First-principles data

Task: estimate the ADP (force field) result for Nb (Im-3m) (-1.6% biaxial strain in the (110) plane).
Answer: energy relative to the unstrained cell 6.469 meV/atom and mean in-plane stress, positive in tension -3.672 GPa

Q: What does PET-OMat-S (machine-learned potential) give for Ca2NCl (R-3m) (+4.5% shear strain between [1-100] and [11-20])?
A: The energy relative to the unstrained cell is 5.489 meV/atom and the shear stress is 2.007 GPa.

Task: estimate the MACE-MPA-0 (machine-learned potential) result for Ta8NbV5 (Pm) (under uniaxial strain of -3% in the [100] direction).
Answer: energy relative to the unstrained cell 4.992 meV/atom and uniaxial stress, positive in tension -3.224 GPa

Task: estimate the PET-OMat-S+D3(BJ) (machine-learned potential) result for Ga4TaNb3O16 (C2) (-3.6% [001] uniaxial strain, lateral dimensions fixed).
Answer: energy relative to the unstrained cell 14.34 meV/atom and uniaxial stress, positive in tension -11.96 GPa

Q: What does EAM (force field) give for Fe6PtPd (Fm-3m) (under uniaxial strain of +1.5% in the [001] direction)?
A: The energy relative to the unstrained cell is 0.476 meV/atom and the uniaxial stress, positive in tension is 0.886 GPa.

Task: estimate the GGA-PBEsol result for Zn4Cu3 (I4/mmm) (under uniaxial strain of -3% in the [110] direction) (remark: doubtful).
Answer: energy relative to the unstrained cell 3.582 meV/atom

Q: What does r²SCAN+D3(BJ) give for C4H6AuF6N2P (Pa-3) (under uniaxial strain of +2% in the [110] direction) (remark: doubtful: the cells may differ in a second way, such as a distortion that only some of them made, so their differences needn't come from the stated change)?
A: The energy relative to the unstrained cell is -0.478 meV/atom.

Task: estimate the r²SCAN+SOC result for La2Zr2O7 (Fd-3m) (+2.4% biaxial strain in the (111) plane).
Answer: energy relative to the unstrained cell 15.63 meV/atom and mean in-plane stress, positive in tension 6.980 GPa

Task: estimate the r²SCAN result for cubic Nb3Sn ((110)-plane biaxial strain: -2%).
Answer: energy relative to the unstrained cell 6.636 meV/atom and mean in-plane stress, positive in tension -4.335 GPa

Task: estimate the PET-OMat-S (machine-learned potential) result for CrIr3 (Pm-3m) (+1.5% [111] uniaxial strain, lateral dimensions fixed).
Answer: energy relative to the unstrained cell 6.038 meV/atom and uniaxial stress, positive in tension 9.037 GPa

Task: estimate the r²SCAN result for Ca2NiAu3Ga4 (P-4m2) ((100)-plane biaxial strain: +2.4%) (remark: doubtful).
Answer: energy relative to the unstrained cell 8.962 meV/atom

Task: estimate the MACE-MPA-0+D3(BJ) (machine-learned potential) result for Sr2SiGeH12 (R-3m) (+1.2% biaxial strain in the (0001) plane).
Answer: energy relative to the unstrained cell 0.712 meV/atom and mean in-plane stress, positive in tension 0.910 GPa